Calculated properties

- C6ON2S4F [Cmc21]: r²SCAN+rVV10 S 3p orbital occupancy per atom 3.5, band center ε_3p − E_F of occupied S states -5.40 eV, F 2p orbital occupancy per atom 5.1, band center ε_2p − E_F of occupied F states -8.18 eV
- C4H6Cl2N2OV [P-1]: r²SCAN+rVV10 N 2p orbital occupancy per atom 3.6, occupied N 2p band centre relative to the VBM -5.09 eV, H 1s orbital occupancy per atom 0.6, occupied H 1s band centre relative to the VBM -6.28 eV, Cl 3p orbital occupancy per atom 5.6, occupied Cl 3p band centre relative to the VBM -2.38 eV
- Sc6CN2S3 [C2/m]: r2SCAN meta-GGA Sc 3d orbital occupancy per atom 1.6, band center ε_3d − E_F of occupied Sc states -3.58 eV, C 2p orbital occupancy per atom 3.5, band center ε_2p − E_F of occupied C states -2.69 eV, N 2p orbital occupancy per atom 4.3, band center ε_2p − E_F of occupied N states -4.10 eV
- C7H12N2O6 [P21]: r²SCAN+rVV10 N 2p orbital occupancy per atom 4.1, occupied N 2p band centre relative to the VBM -6.73 eV
- intermetallic ZrIr5Al4 [P4/mmm]: r2SCAN meta-GGA Zr 4d orbital occupancy per atom 3.0, band center ε_4d − E_F of occupied Zr states -2.79 eV, Ir 5d orbital occupancy per atom 8.1, band center ε_5d − E_F of occupied Ir states -3.50 eV, Al 3p orbital occupancy per atom 2.2, band center ε_3p − E_F of occupied Al states -5.11 eV
- intermetallic YIr2Ga2 [I4/mmm]: r2SCAN meta-GGA Y 4d orbital occupancy per atom 1.8, band center ε_4d − E_F of occupied Y states -2.76 eV, Ir 5d orbital occupancy per atom 8.0, band center ε_5d − E_F of occupied Ir states -2.65 eV, Ga 4s orbital occupancy per atom 1.1, band center ε_4s − E_F of occupied Ga states -7.42 eV
- LaRuPN [P4/nmm]: r2SCAN meta-GGA P 3p orbital occupancy per atom 2.9, band center ε_3p − E_F of occupied P states -5.66 eV, N 2p orbital occupancy per atom 4.0, band center ε_2p − E_F of occupied N states -4.24 eV
- HfCo4Sn [F-43m]: r2SCAN meta-GGA Sn 5p orbital occupancy per atom 3.2, band center ε_5p − E_F of occupied Sn states -4.30 eV
- KTaS4 (potassium tantalum sulfide) [C2/c]: r²SCAN+rVV10 K 3p orbital occupancy per atom 6.0, occupied K 3p band centre relative to the VBM -13.15 eV, Ta 5d orbital occupancy per atom 3.6, S 3p orbital occupancy per atom 4.5, occupied S 3p band centre relative to the VBM -2.65 eV
- intermetallic MnCo [R-3m]: r2SCAN meta-GGA Mn 3d orbital occupancy per atom 5.7, band center ε_3d − E_F of occupied Mn states -2.91 eV, Co 3d orbital occupancy per atom 7.7, band center ε_3d − E_F of occupied Co states -2.91 eV
- dhcp Al: r2SCAN meta-GGA Al 3p orbital occupancy per atom 2.1, band center ε_3p − E_F of occupied Al states -4.52 eV
- intermetallic Zr4TaIn3 [I4/mmm]: r2SCAN meta-GGA Zr 4d orbital occupancy per atom 3.1, band center ε_4d − E_F of occupied Zr states -1.62 eV, Ta 5d orbital occupancy per atom 4.1, band center ε_5d − E_F of occupied Ta states -1.17 eV, In 5s orbital occupancy per atom 1.1, band center ε_5s − E_F of occupied In states -6.18 eV